Computed values

ScNi₂ on SiGe(100) by r²SCAN with HSE06 band edges (remark: this method failed its lab check) -> φ_Bn 0.30 eV, φ_Bp 0.73 eV
Zr₃Si₂ on O-terminated diamond(110) by r²SCAN with HSE06 band edges (remark: this method failed its lab check) -> φ_Bn 3.17 eV, φ_Bp 2.13 eV
cubic VFeSb(110) contacted by hexagonal Ti(10-11) by r²SCAN+rVV10 with HSE06 band edges (remark: this method failed a lab check: a barrier's change between two metals on one substrate) -> φ_Bn 0.59 eV, φ_Bp 0.85 eV
monolayer arsenene on Mg(10-10) by r²SCAN+rVV10 with HSE06 band edges (remark: this method failed a lab check: a barrier's change between two contacts, against spectra) -> φ_Bn 0.493 eV, φ_Bp 1.611 eV